[BEEF-vdW on rescaled rev-vdW-DF2 geometries] F in place of one Si atom 4.5 Å below the Si-terminated hexagonal MoSi2(10-11) surface, F moves off-site on relaxation (remark: the same calculation in rev-vdW-DF2 missed its lab check on pure metals): substitution energy of F for Si (F referenced to gas-phase HF minus ½ H2, Si to solid Si) = 3.47 eV
[rev-vdW-DF2] W-doped Mo(100) (one substitutional W in the topmost layer) (remark: this method missed its lab check on pure metals; a whole plane shifted sideways, so it may depend on the slab's size): substitution energy of W for Mo relative to bulk W and bulk Mo = 0.37 eV, impurity segregation energy, E(this site) − E(same site type 4.6 Å deep) = 0.36 eV
[RPBE on rescaled rev-vdW-DF2 geometries] O in place of one Rh atom 4.5 Å below the stepped Rh(211) surface, O relaxes off the site (remark: the same calculation in rev-vdW-DF2 missed its lab check on pure metals): reaction energy for substituting O for Rh, consuming H2O(g) and releasing H2(g) and Rh(s) = 3.87 eV